First-principles data

C on Si's site with added F near the interface of nitrided SiO2 on the polar faces of 4H-SiC, 0.7 Å inside 4H-SiC at interface 1 with nitrided SiO2 (Si face, (0001)) | HISS (remark: one site in one model; one charge is only metastable; the same calculation in HSE06 missed its lab check) | (+3/+1) charge transition level above the VBM of 4H-SiC: -0.10 eV | (+2/+1) charge transition level above the VBM of 4H-SiC: -1.95 eV
extra carbon atom in an interstitial position near the Al2O3/SiC(0001) boundary (4H polytype), 2.8 Å into the amorphous Al2O3 from interface 1, the Si face, (0001), of 4H-SiC against Al2O3, bonded to 1 Al + 2 O at charge +2, bonded to 2 Al + 1 H + 1 O at charge -2 | HISS (remark: one site in one model; its rebonding leaves an atom further out short of a bond; the defect moves or rebonds away from this site; its depth differs with its charge; the same calculation in HSE06 missed its lab check) | (+2/0) charge transition level above the VBM of 4H-SiC: 1.33 eV